Calculated properties

Formula; Space group; System; Functional; Remark; Result
AlN(10-10), with one NH2 on each top Al and one H on each top N; -; "band of the bend of NH bonded to three Al (the lower in wavenumber of 2 such; one mode per cell) at the reacting site before the step N-H* + Hf(NEtMe)4 → N-Hf(NEtMe)3* + HNEtMe, 0.9 nm² cell"; DFT (PBEsol); -; harmonic frequency ω 936 cm^-1
OH-covered monoclinic HfO2(-111) (2.3 terminal OH nm⁻², 2.3 bridging OH nm⁻²); -; "band of the O-H stretch of hydrogen-bonded OH bonded to two Hf (the lower in wavenumber of 2 such; one mode per cell) at the reacting site after the step O-H* + Hf(OMe)4 → O-Hf(OMe)3* + MeOH, 1.3 nm² per periodic cell"; rev-vdW-DF2; "such values missed their lab check in r2SCAN+rVV10; the product may have lower forms"; harmonic frequency ω 3098 cm^-1
hydroxylated α-cristobalite SiO2(101) (single silanols, 4.9 OH/nm²); -; band of the C-H stretch of CH bonded to two C and Hf (5 modes per cell) at the reacting site before the step O-Hf(C5H5)(NMe2)2* → O-HfH(C5H5)(NMe2)* + MeN=CH2 (earlier: HfCp(NMe2)3 binds at O-H and loses NMe2 as HNMe2), 1.6 nm² per periodic cell; DFT (PBEsol); such values missed their lab check in r2SCAN+rVV10; intensity-weighted ⟨ν̃_harm⟩ 3145 cm^-1
diamond cubic Si; Fd-3m; Au on Si's site next to interstitial F, charge 0, C1 symmetry, local vibrational mode: the only one found about its light atoms, mainly a stretch of Si-F; PBEsol at r2SCAN's lattice; "the ground state's spin is unsure; further local modes may be missing"; harmonic frequency calculated in the 64-atom host supercell with one k-point 761 cm^-1
bare (0001) facet of β-phase Si3N4; -; "band of the rock of CH3 bonded to N (mixed with the rock of CH3 bonded to C; the 3rd highest in wavenumber of 3 such; 3 modes per cell) at the reacting site after the step Hf(NEtMe)4 → Hf(NEtMe)3* + NEtMe*, 1.5 nm² per periodic cell"; rev-vdW-DF2; "such values missed their lab check in r2SCAN+rVV10; the product may have lower forms"; intensity-weighted ⟨ν̃_harm⟩ 1044 cm^-1
dimerized Ge(100)-(2×1) slab with one Ge–OH and one Ge–H bond per dimer (all Ge–OH on the same side of the row); -; band of the bend of OH bonded to Ge (3 modes per cell) at the reacting site before the step O-H* + MoO2Cl2 → O-MoO2Cl* + HCl, 1.3 nm² per periodic cell; r2SCAN+rVV10; -; "intensity-weighted ⟨ν̃_harm⟩ 944 cm^-1; harmonic band position after H → D exchange 701 cm^-1"
α-GaN; -; hydrogen interstitial defect, charge +1, C3v symmetry, local vibrational mode: the highest of 2, mainly a stretch of N-H; HSE06 at r2SCAN's lattice; -; harmonic frequency ω 3652 cm^-1
α-Al2O3; R-3c; C on O's site next to Ge on Al's site, charge -1, C1 symmetry, local vibrational mode: the highest of 2; r2SCAN meta-GGA; its lab check passed, but had no case like this; "harmonic frequency ω 1086 cm^-1; harmonic LVM frequency (defect carbon as ¹³C instead of ¹²C) 1048 cm^-1"